Simulation summary

[r²SCAN] RuSn2 (I4/mcm, tetragonal), substitutional Zn on the Sn site (Zn_Sn), 1 in 16: lattice constant a = 6.354 Å, lattice constant c = 5.783 Å, mean distance from the doped site to its 15 nearest neighbours = 3.224 Å, change in volume per atom = -0.616 %
[vdW-DF3-opt1] AlB2-type yttrium diboride, substitutional P on the B site (P_B), 1 in 16: density of states within about 0.4 eV of the Fermi level = 0.306 states/eV per atom
[r²SCAN] Sr2TaN3 (C2/c, monoclinic), (001) face, 6.2 Å film: surface energy = 0.99 J/m2
[r²SCAN] Ag5Al3 (R3m, rhombohedral), substitutional In on the Ag site (In_Ag) (site 4 of 5), 1 in 20: lattice constant a = 2.929 Å, lattice constant c = 54.44 Å, mean distance from the doped site to its 12 nearest neighbours = 2.927 Å, change in volume per atom = 1.000 %
[HSE06] SnSi2Ge6C (Cm, monoclinic): volume = 20.8 Å³/atom
[HSE06] ordered Mg0.4Cd0.2Zn0.4S (I-4m2, tetragonal), (100) face, 5.9 Å film: surface energy = 0.54 J/m2
[PBEsol] inverse Heusler Mn2FeAl (F-43m, cubic) (remark: doubtful): lowest optical phonon at the zone centre (negative if imaginary) = 198.0 cm⁻¹
[HISS] V5RhSi2 (P-4m2), Cu substituting for Rh, 1 in 4: density of states within about 0.4 eV of the Fermi level = 0.465 states/eV per atom